an extra Sn atom in amorphous Ta4N5, relaxed from the largest voids, mean over sites; PBEsol on r2SCAN geometries (remark: the same calculation in r2SCAN missed its lab check; a learned potential made the glass; other atoms move most in some hops; single hops understate the barrier to diffusion); minimum migration energy for one hop 1.91 eV
interstitial Mo in amorphous W2N, relaxed from the largest voids, site-averaged; r2SCAN (remark: this method missed its lab check; a learned potential made the glass; some hops end in hardly any well; single hops understate the barrier to diffusion); minimum migration energy for one hop 1.17 eV
interstitial Au in amorphous W50Si20N30, relaxed from the largest voids, site-averaged; RPBE on r2SCAN geometries (remark: the same calculation in r2SCAN missed its lab check; a learned potential made the glass; single hops understate the barrier to diffusion); minimum migration energy for one hop 1.70 eV
an extra Li atom in amorphous Ta75Si25, relaxed from the largest voids, mean over sites; r2SCAN (remark: this method missed its lab check; a learned potential made the glass; single hops understate the barrier to diffusion); minimum migration energy for one hop 0.85 eV; solution energy at the transition state of the lowest-barrier hop (bulk Li reference) 2.27 eV
interstitial La in amorphous Ru37Ta37N26, relaxed from the largest voids, site-averaged; PBEsol on r2SCAN geometries (remark: the same calculation in r2SCAN missed its lab check; a learned potential made the glass; other atoms move most in some hops; single hops understate the barrier to diffusion); minimum migration energy for one hop 2.78 eV; solution energy at the transition state of the lowest-barrier hop (bulk La reference) 2.87 eV
interstitial Ag in amorphous W50Si20N30, relaxed from the largest voids, site-averaged; r2SCAN (remark: this method missed its lab check; a learned potential made the glass; the glass settled further at some sites; other atoms move most in some hops; some hops don't start from their lowest state; single hops understate the barrier to diffusion); minimum migration energy for one hop 1.77 eV; solution energy at the transition state of the lowest-barrier hop (bulk Ag reference) 3.53 eV
interstitial Na in amorphous TiB2, relaxed from the largest voids, site-averaged; RPBE on r2SCAN geometries (remark: the same calculation in r2SCAN missed its lab check; a learned potential made the glass; the glass settled further at some sites; single hops understate the barrier to diffusion); minimum migration energy for one hop 3.78 eV
interstitial Ga in amorphous W4N, relaxed from the largest voids, site-averaged; RPBE on r2SCAN geometries (remark: the same calculation in r2SCAN missed its lab check; a learned potential made the glass; the glass settled further at some sites; single hops understate the barrier to diffusion); minimum migration energy for one hop 1.33 eV; solution energy at the transition state of the lowest-barrier hop (bulk Ga reference) 2.16 eV
interstitial Ru in amorphous Ru50Ti50, relaxed from the largest voids, site-averaged; r2SCAN (remark: this method missed its lab check; a learned potential made the glass; the glass settled further at some sites; some hops end in hardly any well; single hops understate the barrier to diffusion); minimum migration energy for one hop 1.16 eV
interstitial Hf in amorphous Ta4N5, relaxed from the largest voids, site-averaged; r2SCAN (remark: this method missed its lab check; a learned potential made the glass; some hops don't start from their lowest state; some hops end in hardly any well; single hops understate the barrier to diffusion); minimum migration energy for one hop 1.87 eV
an extra Ge atom in amorphous W64B20N16, relaxed from the largest voids, mean over sites; PBEsol on r2SCAN geometries (remark: the same calculation in r2SCAN missed its lab check; a learned potential made the glass; a lower path may be missing; the glass settled further at some sites; single hops understate the barrier to diffusion); minimum migration energy for one hop 1.81 eV; solution energy at the transition state of the lowest-barrier hop (bulk Ge reference) 2.42 eV
interstitial Hf in amorphous MoN, relaxed from the largest voids, site-averaged; r2SCAN (remark: this method missed its lab check; a learned potential made the glass; single hops understate the barrier to diffusion); minimum migration energy for one hop 1.78 eV; solution energy at the transition state of the lowest-barrier hop (bulk Hf reference) -0.43 eV
interstitial Sn in amorphous Ta2N, relaxed from the largest voids, site-averaged; PBEsol on r2SCAN geometries (remark: the same calculation in r2SCAN missed its lab check; a learned potential made the glass; single hops understate the barrier to diffusion); minimum migration energy for one hop 2.18 eV
an extra Be atom in amorphous Ta50C25N25, relaxed from the largest voids, mean over sites; RPBE on r2SCAN geometries (remark: the same calculation in r2SCAN missed its lab check; a learned potential made the glass; the glass settled further at some sites; single hops understate the barrier to diffusion); minimum migration energy for one hop 1.19 eV
an extra P atom in amorphous Ti35Al15N50, relaxed from the largest voids, mean over sites; r2SCAN (remark: this method missed its lab check; a learned potential made the glass; other atoms move most in some hops; some hops don't start from their lowest state; single hops understate the barrier to diffusion); minimum migration energy for one hop 1.55 eV; solution energy at the transition state of the lowest-barrier hop (bulk P reference) 1.49 eV
interstitial Y in amorphous WSi2, relaxed from the largest voids, site-averaged; r2SCAN (remark: this method missed its lab check; a learned potential made the glass; other atoms move most in some hops; single hops understate the barrier to diffusion); minimum migration energy for one hop 1.75 eV; solution energy at the transition state of the lowest-barrier hop (bulk Y reference) 0.60 eV
interstitial V in amorphous Ta39Al14N47, relaxed from the largest voids, site-averaged; r2SCAN (remark: this method missed its lab check; a learned potential made the glass; single hops understate the barrier to diffusion); minimum migration energy for one hop 1.17 eV; solution energy at the transition state of the lowest-barrier hop (bulk V reference) 2.07 eV
interstitial La in amorphous NbN, relaxed from the largest voids, site-averaged; r2SCAN (remark: this method missed its lab check; a learned potential made the glass; other atoms move most in some hops; single hops understate the barrier to diffusion); minimum migration energy for one hop 1.78 eV
interstitial Nb in amorphous Ru72B28, relaxed from the largest voids, site-averaged; PBEsol on r2SCAN geometries (remark: the same calculation in r2SCAN missed its lab check; a learned potential made the glass; other atoms move most in some hops; single hops understate the barrier to diffusion); minimum migration energy for one hop 2.58 eV
interstitial Pt in amorphous NbN, relaxed from the largest voids, site-averaged; RPBE on r2SCAN geometries (remark: the same calculation in r2SCAN missed its lab check; a learned potential made the glass; other atoms move most in some hops; the glass settled further at some sites; some hops don't start from their lowest state; single hops understate the barrier to diffusion); minimum migration energy for one hop 1.57 eV; solution energy at the transition state of the lowest-barrier hop (bulk Pt reference) 2.35 eV
interstitial B in amorphous Ta75Si25, relaxed from the largest voids, site-averaged; RPBE on r2SCAN geometries (remark: the same calculation in r2SCAN missed its lab check; a learned potential made the glass; single hops understate the barrier to diffusion); minimum migration energy for one hop 1.30 eV; solution energy at the transition state of the lowest-barrier hop (bulk B reference) 0.67 eV
interstitial Zr in amorphous Ta75Si25, relaxed from the largest voids, site-averaged; r2SCAN (remark: this method missed its lab check; a learned potential made the glass; other atoms move most in some hops; single hops understate the barrier to diffusion); minimum migration energy for one hop 2.52 eV; solution energy at the transition state of the lowest-barrier hop (bulk Zr reference) 4.15 eV
interstitial B in amorphous W36Si14N50, relaxed from the largest voids, site-averaged; RPBE on r2SCAN geometries (remark: the same calculation in r2SCAN missed its lab check; a learned potential made the glass; the glass settled further at some sites; single hops understate the barrier to diffusion); minimum migration energy for one hop 1.29 eV; solution energy at the transition state of the lowest-barrier hop (bulk B reference) 1.08 eV
an extra La atom in amorphous W2C, relaxed from the largest voids, mean over sites; RPBE on r2SCAN geometries (remark: the same calculation in r2SCAN missed its lab check; a learned potential made the glass; other atoms move most in some hops; some hops don't start from their lowest state; single hops understate the barrier to diffusion); minimum migration energy for one hop 3.25 eV; solution energy at the transition state of the lowest-barrier hop (bulk La reference) 5.65 eV
interstitial Mg in amorphous Hf41Si11N48, relaxed from the largest voids, site-averaged; r2SCAN (remark: this method missed its lab check; a learned potential made the glass; single hops understate the barrier to diffusion); minimum migration energy for one hop 1.34 eV; solution energy at the transition state of the lowest-barrier hop (bulk Mg reference) 1.81 eV
an extra Nb atom in amorphous TiB2, relaxed from the largest voids, mean over sites; PBEsol on r2SCAN geometries (remark: the same calculation in r2SCAN missed its lab check; a learned potential made the glass; the glass settled further at some sites; single hops understate the barrier to diffusion); minimum migration energy for one hop 2.85 eV
interstitial K in amorphous W39Si23N38, relaxed from the largest voids, site-averaged; r2SCAN (remark: this method missed its lab check; a learned potential made the glass; other atoms move most in some hops; the glass settled further at some sites; single hops understate the barrier to diffusion); minimum migration energy for one hop 2.78 eV; solution energy at the transition state of the lowest-barrier hop (bulk K reference) 3.47 eV
interstitial V in amorphous Ti47N33O20, relaxed from the largest voids, site-averaged; RPBE on r2SCAN geometries (remark: the same calculation in r2SCAN missed its lab check; a learned potential made the glass; single hops understate the barrier to diffusion); minimum migration energy for one hop 1.15 eV
interstitial Zn in amorphous Ru70Ta30, relaxed from the largest voids, site-averaged; PBEsol on r2SCAN geometries (remark: the same calculation in r2SCAN missed its lab check; a learned potential made the glass; some hops end in hardly any well; other atoms move most in some hops; single hops understate the barrier to diffusion); minimum migration energy for one hop 1.44 eV
interstitial V in amorphous Ti38B25N37, relaxed from the largest voids, site-averaged; PBEsol on r2SCAN geometries (remark: the same calculation in r2SCAN missed its lab check; a learned potential made the glass; the glass settled further at some sites; single hops understate the barrier to diffusion); minimum migration energy for one hop 2.16 eV; solution energy at the transition state of the lowest-barrier hop (bulk V reference) 1.17 eV
interstitial Au in amorphous Ru46W28N26, relaxed from the largest voids, site-averaged; RPBE on r2SCAN geometries (remark: the same calculation in r2SCAN missed its lab check; a learned potential made the glass; other atoms move most in some hops; the glass settled further at some sites; single hops understate the barrier to diffusion); minimum migration energy for one hop 1.71 eV; solution energy at the transition state of the lowest-barrier hop (bulk Au reference) 2.94 eV
interstitial Y in amorphous TiSi, relaxed from the largest voids, site-averaged; PBEsol on r2SCAN geometries (remark: the same calculation in r2SCAN missed its lab check; a learned potential made the glass; single hops understate the barrier to diffusion); minimum migration energy for one hop 2.45 eV; solution energy at the transition state of the lowest-barrier hop (bulk Y reference) 2.54 eV